Co3 O6 Y1 (Cmcm) by DFT (r2SCAN) => net magnetization 0.0 μB per atom
In1 Nb1 O3 (Pm-3m) by DFT (r2SCAN) => net magnetization 0.0 μB per atom